{"compound": "monoclinic ordered Sc3AsTe1.5Se0.5", "space_group": "C2/m", "system": "neutral scandium vacancy (V_{Sc}) (next to 2 As, 1 Se and 3 Te), relative to the pure elements, supercell of 36 atoms", "method": "HSE06 hybrid DFT", "remark": "doubtful: it includes the strain energy of another functional's geometry", "defect formation energy [eV]": 1.4}
{"compound": "orthorhombic KSrBrI2", "space_group": "Cmcm", "system": "neutral iodine vacancy (V_{I}), 30 atoms/cell", "method": "r2SCAN meta-GGA", "max. displacement of host atoms [angstrom]": 0.181}
{"compound": "monoclinic Zr3Nb4N7", "space_group": "Cm", "system": "neutral zirconium vacancy (V_{Zr}) (site 2 of 3), relative to the pure elements, supercell of 42 atoms", "method": "r2SCAN+SOC", "remark": "doubtful: it includes the strain energy of another functional's geometry", "defect formation energy [eV]": 2.3}
{"compound": "tetragonal Zr4CoPd(101) surface", "space_group": "P4/mcc", "system": "film thickness 8.2 Å", "method": "SG4", "remark": "doubtful: it includes the strain energy of another functional's geometry", "E_surf [J m⁻²]": 2.0}
{"compound": "tetragonal NiAg2Cu4(100) surface", "space_group": "I4mm", "system": "film thickness 4.1 Å", "method": "r2SCAN+rVV10", "remark": "doubtful: the cells may differ in a second way, such as a distortion that only some of them made, so their differences needn't come from the stated change", "E_surf [J m⁻²]": 1.9}
{"compound": "δ-Pd2Al3", "system": "lithium at the aluminum position (Li_{Al}) (11-fold site), substituted fraction x = 1/18", "method": "r2SCAN meta-GGA", "N(E) within ~0.4 eV of EF [states/eV per atom]": 0.261}
{"compound": "rhombohedral Sr2La3ScSn2O12", "space_group": "R3", "method": "r2SCAN meta-GGA", "calculated bandgap [eV]": 4.6}
{"compound": "cubic CrIr3(311) surface", "space_group": "Pm-3m", "system": "film thickness 6.8 Å", "method": "rMS-RPBEl", "magnetic moment per atom [μ_B/atom]": 0.6}
{"compound": "monoclinic ordered BaGeAs1.5P0.5", "space_group": "C2", "method": "r2SCAN meta-GGA", "cell volume per atom [A^3/atom]": 28}
{"compound": "SrCaZn2Sn2", "space_group": "P3m1", "method": "r2SCAN meta-GGA", "N(E) within ~0.4 eV of EF [states/eV per atom]": 0.125}
{"compound": "tetragonal YAgSe2(001) surface", "space_group": "P-421m", "system": "film thickness 4.3 Å", "method": "HSE06 hybrid DFT", "mean nearest-neighbour distance [angstrom]": 2.750, "film thickness (nucleus to nucleus) [angstrom]": 2.699, "min. internuclear distance [angstrom]": 2.750}
{"compound": "tetragonal SrMnIrP2(100) surface", "space_group": "I-4m2", "system": "film thickness 5.9 Å", "method": "DFT (PBEsol)", "E_surf [J m⁻²]": 1.5}
{"compound": "Rb4GaI5", "space_group": "I4", "system": "(100) surface, 5.6 Å film", "method": "SG4", "remark": "doubtful: it includes the strain energy of another functional's geometry", "E_surf [J m⁻²]": 0.1}
{"compound": "tetragonal CaRh4P3", "space_group": "P4/mmm", "system": "neutral phosphorus vacancy (V_{P}) (8-fold site), 32 atoms/cell", "method": "SCAN", "N(E) within ~0.4 eV of EF [states/eV per atom]": 0.321}
{"compound": "monoclinic ordered HgGeP1.5As0.5", "space_group": "C2", "method": "SevenNet-l3i5+D3(BJ) (machine-learned potential)", "incompressibility [GPa]": 72}
{"compound": "hexagonal MgNiGa", "space_group": "P-62m", "method": "DFT-LDA", "N(E) within ~0.4 eV of EF [states/eV per atom]": 0.486}